First-principles data

When Cd1 Co1 I1 O6 in P312 is calculated with DFT-HSE06, the theoretical least direct gap is 3.63 eV, the theoretical band gap with spin-orbit coupling is 3.22 eV and the theoretical least direct gap with spin-orbit coupling is 3.62 eV.
In experiments on Mn2 O4 Zn1 (spinel, I41/amd), the band gap is 1.7 eV (p-type). When Mn2 O4 Zn1 in Cm is calculated with DFT-HSE06, the theoretical least direct gap is 2.23 eV.
When Al2 Ba3 O8 Zr1 in P$\bar{3}$m1 is calculated with DFT-HSE06, the theoretical least direct gap is 5.27 eV and the theoretical band gap with spin-orbit coupling is 5.18 eV.
We ran DFT-HSE06 on Eu3 O14 Sb3 Sc2 in Cm and found that its theoretical least direct gap is 0.21 eV.
When K2Si4O9 in P-1 is calculated with DFT-HSE06, the theoretical least direct gap is 6.36 eV and the theoretical band gap with spin-orbit coupling is 6.27 eV.
When Ba2Ca3Bi4 in P21/c is calculated with DFT-HSE06, the theoretical least direct gap is 0.82 eV, the theoretical band gap with spin-orbit coupling is 0.31 eV and the theoretical least direct gap with spin-orbit coupling is 0.44 eV.
When O6 Po1 Rb6 in R$\bar{3}$ is calculated with DFT-HSE06, the theoretical least direct gap is 2.54 eV, the theoretical band gap with spin-orbit coupling is 2.54 eV and the theoretical least direct gap with spin-orbit coupling is 2.56 eV.
When Ba1 Cu1 Pr1 Te3 in Cmcm is calculated with DFT-HSE06 (remark: 4f levels left out), the theoretical least direct gap is 1.42 eV, the theoretical band gap with spin-orbit coupling is 0.92 eV and the theoretical least direct gap with spin-orbit coupling is 1.28 eV.
We ran DFT-HSE06 on Fr1 Ni1 O9 P3 in R32 and found that its theoretical least direct gap is 6.21 eV and its theoretical band gap with spin-orbit coupling is 6.18 eV.
When Br5 In1 Mn1 Pb1 in C2/c is calculated with DFT-HSE06, the theoretical least direct gap is 3.80 eV and the theoretical band gap with spin-orbit coupling is 3.26 eV.
When RbTlMnBr4 in P21/m is calculated with DFT-HSE06, the theoretical least direct gap is 4.66 eV and the theoretical band gap with spin-orbit coupling is 4.31 eV.
We ran DFT-HSE06 on Ca2AcBiO6 in R3 and found that its theoretical least direct gap is 3.79 eV, its theoretical band gap with spin-orbit coupling is 3.20 eV and its theoretical least direct gap with spin-orbit coupling is 3.71 eV.
We ran DFT-HSE06 on Ba7 F23 Mn8 O10 V2 in Cmmm and found that its theoretical least direct gap is 0.84 eV.
When Ca5 P8 in C2/m is calculated with DFT-HSE06, the theoretical least direct gap is 1.91 eV and the theoretical band gap with spin-orbit coupling is 1.88 eV.
When Br3 Ca3 N1 in P2$_1$/m is calculated with DFT-HSE06, the theoretical least direct gap is 3.74 eV and the theoretical band gap with spin-orbit coupling is 3.74 eV.
When C$_{12}$H$_{12}$Cl$_3$FN$_4$O$_3$S in P1 is calculated with DFT-HSE06, the theoretical least direct gap is 4.40 eV and the theoretical band gap with spin-orbit coupling is 4.35 eV.
We ran GW (G0W0@r²SCAN) on C1 Ca2 F2 N2 in P$\bar{3}$m1 and found that its theoretical least direct gap is 6.76 eV, its quasiparticle weight at valence top is 0.81 and its quasiparticle weight at conduction bottom is 0.87.
When F5 O7 V6 in P1 is calculated with DFT-HSE06, the theoretical least direct gap is 1.15 eV.
We ran DFT-HSE06 on Ag1 F6 V1 in R$\bar{3}$m and found that its theoretical least direct gap is 3.00 eV, its theoretical band gap with spin-orbit coupling is 2.78 eV and its theoretical least direct gap with spin-orbit coupling is 2.80 eV.
When Am1 Bi2 I1 O4 in P4/mmm is calculated with DFT-r2SCAN, the theoretical least direct gap is 0.20 eV and the theoretical band gap with spin-orbit coupling is 0.00 eV.
We ran DFT-HSE06 on CaFeP4O12 in C2/c and found that its theoretical least direct gap is 4.46 eV.
We ran DFT-HSE06 on Br6 Li1 Rb2 Ru1 in C2/m and found that its theoretical least direct gap is 1.96 eV.
We ran DFT-HSE06 on UHSeBr in R3m and found that its theoretical least direct gap is 2.38 eV.
When C$_{10}$H$_{12}$La$_2$O$_{16}$ in P2$_1$/c is calculated with DFT-HSE06, the theoretical least direct gap is 5.55 eV and the theoretical band gap with spin-orbit coupling is 5.53 eV.